BEEF-vdW run on Cu7Al (space group #10) finished: volume = 12.6 Å3/atom
r²SCAN run on In3GaAl2PN5 (space group Cm) finished: theoretical density = 5.508 g/cm^3, avg. NN distance r_NN = 2.021 Å, length of lattice vector a = 11.33 Å, unit cell dimension b = 3.394 Å, lattice parameter c = 9.751 Å, lattice angle β of the conventional cell = 113.7 deg
PBEsol run on AgNiS2 (space group P63/mmc), +0.75% biaxial strain in the (0001) plane finished: DOS near E_F (about ±0.2 eV) = 0.616 states/eV per atom, strain energy per atom = 0.776 meV/atom, mean in-plane normal stress in the tension-positive convention = 1.073 GPa
PBEsol run on GaB4NP4 (space group #160) finished: ΔE_f = -0.11 eV per atom